{"formula": "V4SnC2S", "sg": "P-6m2", "xc": "DFT-r2SCAN", "closest V–C contact distance [Å]": 2.03, "closest V–S contact distance [Å]": 2.43, "closest V–Sn contact distance [Å]": 2.90}
{"formula": "NbSeBr3", "sg": "P2/c", "xc": "r2SCAN+rVV10", "Se–Se nearest-neighbor distance [Å]": 2.32, "closest Nb–Br contact distance [Å]": 2.53}